Calculated properties

BaCaSbI (R3m)
functional: rev-vdW-DF2
density: 4.51 g/cm³
E_hull (compound itself excluded from the hull): 39 meV atom⁻¹

CoV2Se4 (C2/m)
functional: DFT-r2SCAN
remark: the magnetic order is undecided
net magnetic moment μ: 0.00 μB per atom

Mg₂Nb₂Ag₅In(105) slab (P4mm)
functional: DFT-PBEsol
specific surface energy: 1.26 J/m2

KAuS (I4/mmm)
functional: the Bethe-Salpeter equation (on r²SCAN's bands)
S1 exciton binding energy (BSE): 0.919 eV
exciton singlet–triplet splitting: 39.8 meV
energy difference ΔE between the first non-dark singlet state and the lowest singlet state: 622 meV
splitting between the lowest singlet and the lowest bright exciton: 622 meV

YBe₂VN₄ (I4̄2m)
functional: DFT-r2SCAN
net magnetic moment μ: 0.00 μB per atom

ZnAlBiTe (P3m1)
functional: r²SCAN+rVV10
density: 5.93 g/cm³
E_hull (compound itself excluded from the hull): 37 meV atom⁻¹
cohesive energy per atom: 2.85 eV/atom

YMg₂ (Fd3̄m)
functional: G₀W₀@r²SCAN
G0W0 quasiparticle lifetime of electrons 2 eV above the Fermi level: 3.4 fs
G0W0 electron inelastic scattering length at 2 eV: 1.3 nm
G0W0 electron inelastic scattering length at 5 eV: 0.4 nm
quasihole lifetime at 2 eV from one-shot GW: 2.1 fs
inelastic mean free path (IMFP) of 2 eV holes from G₀W₀: 1.2 nm

LaMo₃O₆ (P1̄), temperature: 900, bands: hse06, carriers: electrons, doping: 19
functional: AMSET without the carriers' screening of phonons (r²SCAN's bands fitted to HSE06's, with spin-orbit coupling)
Seebeck coefficient calculated with AMSET at 900 K and an electron concentration of 10¹⁹ cm⁻³: -536 μV/K
AMSET power factor at 900 K and optimal electron doping: 4.7 μW/(cm K²)
maximum n-type power factor along the best axis at 900 K (AMSET): 11.7 μW/(cm K²)
best-to-worst-axis S²σ ratio at 900 K from AMSET, at the electron concentration that maximizes the best-axis S²σ: 9.7
maximum n-type thermoelectric figure of merit at 900 K for an assumed κL: 0.35

β-ZrMo₂O₈
functional: DFT-HSE06
calculated minimum direct energy gap: 4.53 eV
density: 4.74 g/cm³
E_hull (compound itself excluded from the hull): 38 meV atom⁻¹
lab value: density = 4.771 g/cm³ (monoclinic, powder, X-ray density, X-ray diffraction)

Cs₂ZnSnS₄ (C2/c)
functional: r²SCAN+rVV10
compression modulus: 29 GPa

La4B6O15 (C2/c)
functional: DFT-HSE06
calculated minimum direct energy gap: 6.72 eV
calculated energy gap including spin-orbit interaction: 6.53 eV

BeTe (F-43m), temperature: 300
functional: Boltzmann equation in the hybrid HSE06
average lattice thermal conductivity at 300 K from the Boltzmann transport equation (HSE06): 87.17 W/(m K)
lowest directional lattice thermal conductivity at 300 K from the Boltzmann transport equation with HSE06: 87.17 W/(m K)
max-to-min anisotropy ratio of the phonon thermal conductivity at 300 K from HSE06 BTE calculations: 1.00
average phonon broadening relative to mode frequency at 300 K from the BTE with the HSE06 hybrid functional: 0.18 %
wave-like tunneling fraction of κL at 300 K from the Boltzmann transport equation with HSE06: 0.24 %